## polar orthorhombic (Pca21) HfO2 with Ce on 12.5% of the cation sites, (001) film at +2% biaxial strain, one quasi-random Hf28Ce4O64 cell, uniform polarization reversal with the polar and spacer layers swapping roles
r2SCAN meta-GGA results
remark: the same calculation in r2SCAN+rVV10 missed its lab check; real films switch at far lower fields
intrinsic coercive field from the path's steepest slope (forward): 15.9 MV/cm
intrinsic coercive field from the path's steepest slope (backward): 19.6 MV/cm